Computed values

AlCl3 adsorbed on Al-terminated RuAl(100) precovered with 2.5 (EtCp) per nm² (1.61 nm² cell) was studied in rev-vdW-DF2 (remark: the search may have missed a lower arrangement of the layer), where its shortest Al–Ru bond length between adsorbate and surface equals 2.46 Å, its d_min(Al_ads-Al_surf) equals 2.72 Å, its shortest Cl–Al bond length between adsorbate and surface equals 2.41 Å and its longest Al–Cl bond in the adsorbed species equals 2.33 Å.